{"formula": "ScNi5", "sg": "F-43m", "case": "-0.8% biaxial strain parallel to (111)", "xc": "rSCAN", "electronic density of states near the Fermi level (within about 0.2 eV) [states/eV per atom]": 1.296}